Calculated properties

r²SCAN run on BaGe6 [P21/m], Sr_Ba defect, substitution level 1/4 finished: lattice parameter a = 4.766 Å, cell length b = 12.45 Å, c-axis length = 5.896 Å, average distance from the dopant site to its 18 nearest neighbors = 3.579 Å, relative change in volume per atom = -0.823 %
r²SCAN run on PdCu4Ni2 [P-1] finished: lattice parameter a = 4.400 Å, cell length b = 4.404 Å, c-axis length = 4.417 Å, density ρ = 9.725 g/cm^3, nearest-neighbor distance averaged over all atoms = 2.493 Å, mean Cu–neighbor distance (12 nearest neighbors) = 2.545 Å
r²SCAN run on L12 Pd3Sn [Pm-3m], Rh substituting for Sn, 1 in 8 finished: lattice parameter a = 3.993 Å, average distance from the dopant site to its 12 nearest neighbors = 2.808 Å, relative change in volume per atom = -1.127 %
r²SCAN run on half-Heusler NiMgSb, Cd_Mg defect, 12.5% Cd substitution finished: lattice parameter a = 6.049 Å, average distance from the dopant site to its 4 nearest neighbors = 2.631 Å, relative change in volume per atom = 0.792 %